First-principles data

When hexagonal Mo4AuGeC2 (space group #187) is calculated with r2SCAN meta-GGA, the density of states within about 0.2 eV of the Fermi level is 0.532 states/eV per atom, the shear modulus (Hill average) is 76.08 GPa, the Young's modulus (Hill average) is 205.2 GPa, the elastic constant C11 is 328.5 GPa, the elastic constant C12 is 141.9 GPa and the elastic constant C13 is 194.1 GPa. We ran r2SCAN meta-GGA on tetragonal Nb5Ni2 (space group #139) (at 8 GPa) and found that its density of states within about 0.2 eV of the Fermi level is 0.943 states/eV per atom. We ran optB88-vdW+SOC on orthorhombic CoPd5 (space group #65) and found that its density of states within about 0.2 eV of the Fermi level is 1.457 states/eV per atom, its largest spin moment on one atom is 2.076 μB and its largest orbital moment on one atom, in size is 0.133 μB. When Pt5FeZn4 (space group P4/mmm) is calculated with MS0, the density of states within about 0.2 eV of the Fermi level is 0.308 states/eV per atom, the spin polarisation near the Fermi level is -24.00 % and the largest spin moment on one atom is 3.285 μB. When monoclinic TaPdTe4 (space group #8) is calculated with HSEsol, the density of states within about 0.2 eV of the Fermi level is 0.434 states/eV per atom. When tetragonal ZrCrAl6 (space group #123) is calculated with HSE06 hybrid DFT, the density of states within about 0.2 eV of the Fermi level is 0.254 states/eV per atom, the spin polarisation near the Fermi level is -34.87 % and the largest spin moment on one atom is 3.283 μB. When Fe6AlSi (space group P4/mmm) is calculated with LAK, the density of states within about 0.2 eV of the Fermi level is 0.386 states/eV per atom, the spin polarisation near the Fermi level is 5.98 % and the largest spin moment on one atom is 2.723 μB. When Pd4Ag (space group R-3m) (+2% uniaxial strain along [11-20]) is calculated with LAK (remark: doubtful: the average over energy may be far from the value at the Fermi level itself, and can even change the other way), the density of states within about 0.2 eV of the Fermi level is 1.493 states/eV per atom.